Computed values

(201)-oriented Nb6NiCu surface in Pm-3 / DFT-r2SCAN / surface energy: 2.5 J/m²
(110)-oriented BaCu2Ni2F12 surface in Pn-3 / r2SCAN+U (remark: may be polar) / surface energy: 0.8 J/m²
(110)-oriented cesium monosilicide surface in I4_1/acd / DFT-r2SCAN / surface energy: 0.3 J/m²
(111)-oriented monoclinic thallium gallium diselenide surface in C2/c / r2SCAN+rVV10 (remark: perhaps lowered by a distortion) / surface energy: 0.3 J/m²
(010)-oriented Zn3Fe2SiS8 surface in Pc / DFT-r2SCAN / surface energy: 0.3 J/m²
LaTiBi in P4/nmm, (001) surface / DFT-r2SCAN / surface energy: 0.7 J/m²
Sc3PtZn2 in P-3m1, (10-13) surface / DFT-r2SCAN / surface energy: 1.4 J/m²
(210)-oriented NaCdBi surface in Pnma / r2SCAN+rVV10 / surface energy: 0.5 J/m²
(011)-oriented Ca3CuNi2N3 surface in Cccm / DFT-PBEsol / surface energy: 1.4 J/m²
(001)-oriented Cs2LaF5 surface in Pnma / DFT-r2SCAN / surface energy: 0.3 J/m²
(001)-oriented Mn2Co4GeAs surface in P4/mmm / DFT-r2SCAN / surface energy: 1.9 J/m²
(0001)-oriented LiMgCr6GaC3 surface in P3m1 / DFT-r2SCAN / surface energy: 0.7 J/m²
(0001)-oriented GaSnSe2 surface in P3m1 / r2SCAN+rVV10 / surface energy: 0.1 J/m²
(01-12)-oriented α-aluminum fluoride surface / DFT-r2SCAN / surface energy: 1.1 J/m²
(100)-oriented Ca2TiReO6 surface in P2_1/c / DFT-r2SCAN (remark: may be polar) / surface energy: 1.5 J/m²
(10-12)-oriented NaRaP surface in P6_3/mmc / DFT-r2SCAN / surface energy: 0.5 J/m²